NiAl (space group Pm-3m), dissolved Mg, rich limits set by the pure elements or spontaneous vacancies, ignoring other compounds by PBEsol on r2SCAN geometries (remark: the same calculation in r2SCAN missed its lab check; this route is in doubt) → equilibrium activation energy of diffusion by Ni vacancies, from its most stable site (Ni-rich) 6.20 eV, equilibrium activation energy of diffusion by Al vacancies, from its most stable site (Ni-rich) 2.83 eV, equilibrium activation energy of diffusion by Ni vacancies, from its most stable site (Al-rich) 2.85 eV, equilibrium activation energy of diffusion by Al vacancies, from its most stable site (Al-rich) 3.95 eV
alpha-Ge, interstitial Pd (Pd_{i}) diffusion, path: the lowest for long-range travel, charge 0 by DFT-PBEsol → migration barrier 0.05 eV